Simulation summary

## Cu2HgTiSSe3 in Cm
DFT-HSE06 results
calculated Eg: 1.0 eV

## YMoGa in P4/nmm
DFT-HSE06 results
ΔEf: -0.4 eV atom⁻¹

## SrZrO3 in R-3c
DFT-PBEsol results
remark: without LO-TO splitting
ω_max(Γ): 791 cm^-1

## Li2Ga2SeTe3 in C2
DFT-r2SCAN results
bulk elastic modulus: 32 GPa

## TiF in R-3m, biaxial ε∥ = +2%, (0001) plane
vdW-DF2 results
remark: doubtful: the average over energy may be far from the value at the Fermi level itself, and can even change the other way
density of electronic states g(E) within roughly 0.2 eV on either side of the Fermi level: 0.411 states/eV per atom
mean carrier speed at the Fermi energy: 1.115 10⁵ m/s

## AgInSTe in I212121
DFT-PBEsol results
Debye temperature (elastic): 175.7 K

## Lu6AlGaN2 in Fm-3m
PET-OMat-S (machine-learned potential) results
remark: without LO-TO splitting
ω_max(Γ): 446 cm^-1

## BiGaO3 in Cm
DFT-PBEsol results
effective mass of electrons: 0.37 m₀

## CsHgBrICl in P21/m
PBEsol+D3(BJ) results
direction-averaged hole mass mh (harmonic mean): 1.552 m₀

## Y2N in P-3m1
DFT-r2SCAN results
(ρλ)_ab: 13.69 10⁻¹⁶ Ω m²
ρ0λ along c: 18.16 10⁻¹⁶ Ω m²

## CsRbPdCl4 in Pmmm
DFT-PBEsol results
remark: doubtful
direction-averaged hole mass mh (harmonic mean): 4.153 m₀

## MgHgTe2 in P-4m2
DFT (LDA) results
atomic volume: 33 A^3/atom

## MoVB4 in P6/mmm
DFT-HSE06 results
remark: doubtful: it includes the strain energy of another functional's geometry
ΔEf: -0.5 eV atom⁻¹

## B4CO4 in I-4
DFT-PBEsol results
Debye temperature (elastic): 1427 K

## MgZn2Al3 in Cmmm, keeping the MgZn2Ga3 lattice
DFT-PBEsol results
density of electronic states g(E) within roughly 0.2 eV on either side of the Fermi level: 0.354 states/eV per atom

## KAlTe2 in C2
DFT-HSE06 results
calculated direct band gap: 3.086 eV

## Sr4SnTe5 in I4/mmm, ε_[001] = -0.75%, uniaxial
DFT-PBEsol results
lowest Γ-point phonon frequency excluding acoustic modes (imaginary reported as negative): -49.33 cm^-1

## HfTiCu in I4mm, +3% uniaxial strain along [100], other dimensions held
DFT-HSE06 results
calculated Eg: 0.0 eV

## Sc2CuAl3 in R-3m
DFT-r2SCAN results
density of electronic states g(E) within roughly 0.2 eV on either side of the Fermi level: 0.695 states/eV per atom
ħω_p (directional average): 4.788 eV
ab-plane unscreened plasma frequency: 4.634 eV
c-axis Drude plasma frequency: 5.083 eV
directionally averaged resistivity–mean free path product: 11.02 10⁻¹⁶ Ω m²
(ρλ)_ab: 11.98 10⁻¹⁶ Ω m²

## Hg3SSe2 in I-4m2, keeping the Cd3SSe2 lattice
DFT (LDA) results
lowest Γ-point phonon frequency excluding acoustic modes (imaginary reported as negative): 16.58 cm^-1

## VMnRu2 in P4/mmm
DFT-PBEsol results
remark: without LO-TO splitting
ω_max(Γ): 278 cm^-1

## W4CuGa in I422
DFT-HSE06 results
calculated Eg: 0.0 eV

## ScRh2Si2 in I4/mmm
DFT-r2SCAN results
ρph(300 K) in the ab plane: 25.27 μΩ-cm
c-axis electron-phonon resistivity at 300 K: 11.50 μΩ-cm
electron-phonon interaction constant lambda: 0.303
electron MFP at 300 K: 9.117 nm

## BaCaAlAu2 in I-4m2, keeping the BaCaMgAu2 lattice
DFT-HSE06 results
calculated Eg: 0.0 eV